1. 2% biaxially compressed free-standing ML 2H-WSe2 containing one C_Se defect: HSE (remark: such sites, shapes and spins missed their lab check) net spin moment (charge -2) 0.0 μB, distance from the C atom to its nearest neighbour, W (charge -2) 2.00 Å, Bader charge of the C atom (charge -2) -1.21 e
2. gaseous MoO2ClI, name: chloroiododioxomolybdenum: ωB97M-V//ωB97X-D3(BJ) change in the cation's energy on relaxing from the neutral's geometry -0.26 eV, change in the anion's energy on relaxing from the neutral's geometry -0.58 eV
3. amorphous InGaZnO4, O atom (bonded to 3 In and 1 Zn; 2.69 Å from the defect) at an O vacancy holding one H (charge +1; as H on metal; the missing O was bonded to 2 In and 1 Zn; nearest metals In at 2.1 Å, In at 2.1 Å, Zn at 2.3 Å, Ga at 2.9 Å and Zn at 3.1 Å): r²SCAN (remark: not checked against measurements; a learned potential made the glass; the structure isn't a minimum in HSE06; without the cell's charged background, about 0.2 eV higher per unit of positive charge; with the core hole its sign may differ) initial-state O 1s binding-energy shift (relative to its element's mean in the defect-free film) -0.02 eV, initial-state O 1s binding-energy shift (relative to the same atom without the defect) 0.01 eV
4. o-hafnia [Pca21], Si interstitial (Si_i): r2SCAN with HSE06 band edges (remark: a lower state may be missing) zero phonon line (hole capture at charge 0) 4.41 eV, relaxation energy (hole capture at charge 0) 1.70 eV, emission width at 300 K (hole capture at charge 0) 0.78 eV